[DFT (r2SCAN)] Pd4Cu5 (Immm), (010) slab, 8.0 Å film: surface energy = 1.88 J/m2
[DFT (r2SCAN)] Nb6Mo5Al (Immm), (001) slab, 13.6 Å film: surface energy = 2.81 J/m2
[DFT-PBEsol] AmP (Fm-3m), (001) surface, 11.2 Å film: surface energy = 0.92 J/m2
[hybrid DFT (HSE06)] imiterite (Ag2HgS2), (100) slab, 11.6 Å film: surface energy = 0.35 J/m2
[DFT (r2SCAN)] Rb2KOCl (Cmcm), (100) slab, 4.1 Å film: surface energy = 0.22 J/m2
[DFT (LDA)] Ir3Rh (Pm-3m), (111) slab, 4.4 Å film (remark: doubtful: it includes the strain energy of another functional's geometry): surface energy = 3.14 J/m2
[DFT (r2SCAN)] Mg4La2NiAu (Amm2), (110) slab, 9.7 Å film: surface energy = 1.16 J/m2
[hybrid DFT (HSE06)] ZnBi2F8 (C2/m), (010) slab, 7.3 Å film: surface energy = 0.38 J/m2